| Crystal | System | Functional | Remark | Participation of the named motion in the band [%] |
|---|---|---|---|---|
| Si(001)(2×1)-H | band of the bend of H bonded to two Si (mixed with the bend of SiH bonded to two Si; the higher in wavenumber of 2 such; one mode per cell) at the reacting site after the step H* + H* → H2(g) (with both atoms from the first of two neighbouring top atoms that aren't dimerised (SiH-H and SiH-H); each site atom also has an outer H), cell area 2.4 nm² | r2SCAN+rVV10 | the product may have lower forms | 64 |
| α-cristobalite SiO₂(101) surface with 4.9 single silanol groups per nm² | band of the bend of OH bonded to Si (mixed with the motion of the slab's own bonds; the higher in wavenumber of 2 such; 3 modes per cell) at the reacting site before the step Mo(CO)6 → Mo(CO)5* + CO, cell area 1.6 nm² | r2SCAN+rVV10 | - | 68 |
| hydroxylated (1̄11) face of monoclinic-phase HfO₂ with singly coordinated OH at 2.3 nm⁻² and bridging OH at 2.3 nm⁻² | band of the bend of CH bonded to two C (mixed with the skeletal bend at CH bonded to two C; skeletal bend at C bonded to two C and N; the 9th highest in wavenumber of 9 such; one mode per cell) at the reacting site after the step OH* + aniline → NHPh* + H2O, cell area 1.3 nm² | r2SCAN+rVV10 | the product may have lower forms | 45 |